Formula; Symmetry; System; Functional; Remark; Computed band-gap energy [eV]; measured
InAuZr; -; (10-10)-oriented film, ca. 12 Å thick, in the ordered crystal's own setting; DFT-LDA; -; 0.00; -
NiPtFe2Mn2; Amm2; -; HSE06 hybrid DFT; -; 0.00; -
Cu4Ni2Sc; I4/mmm; -; HSE06 hybrid DFT; -; 0.00; -
V5Pd; C2/m; (100) surface, 8.9 Å film; HSE06 hybrid DFT; -; 0.00; -
SnNi2Zr(1 1 0) surface; Fm-3m; film thickness 6.6 Å; DFT-LDA; -; 0.00; bulk SnNi2Zr (Heusler, Fm-3m): band gap = 0 eV (a metal, no gap)
Fe2CsSe3(1 1 0) surface; Cmcm; film thickness 14.8 Å; HSE06 hybrid DFT; -; 0.00; -
Os2PO5; I41/amd; -; N12; -; 0.00; -
MoZrS2Te2; Cm; 2D form, layer number N = 1; HISS; doubtful; 0.26; -
Sn3GeSi2; I-4m2; -; N12-SX; -; 0.93; -
FePdTe2(10-10) surface; P-3m1; film thickness 10.3 Å; DFT (PBEsol); -; 0.00; -
W5V3; P4/mmm; -; HISS; -; 0.00; -
Ni4Au2Sn7; -; (001) film, about 8 Å thick (on the ordered crystal's own axes), with Si for the outermost Sn; HSE06 hybrid DFT; -; 0.00; -
MoK3Se4; I-43m; -; r2SCAN meta-GGA; -; 0.00; -
CaYPt4Sn2; P-6m2; -; r2SCAN+SOC; -; 0.00; -
NaPSe3(0 1 0) surface; C2/m; film thickness 15.3 Å; HSE06 hybrid DFT; -; 2.10; -
Rh5V4(1 0 0) surface; I4/mmm; film thickness 8.0 Å; HSE12; -; 0.00; -
ScAgZn2; F-43m; (110) surface, 6.8 Å film; DFT (PBEsol); -; 0.00; -
Rh3Mn2Sb(10-10) surface; P-3m1; film thickness 7.5 Å; DFT (PBEsol); -; 0.00; -
Ga2Sr4SiGeN2; Pm; -; HSEsol; -; 0.49; -
Au6AgIn2; P42/mnm; (100) surface, 17.8 Å film; GAM; -; 0.00; -
PdNiIn3; P-3m1; (11-20) surface, 8.9 Å film; r2SCAN meta-GGA; -; 0.00; -
Ga8AsN7; Fm-3m; -; DFT (PBEsol); -; 0.00; -
HfTiSSe3; Pm; sheet, 2 layers; HSE06+D3(BJ); doubtful; 0.64; -
Sn3Ni(10-10) surface; P63/m; film thickness 12.2 Å; HSE03; -; 0.00; -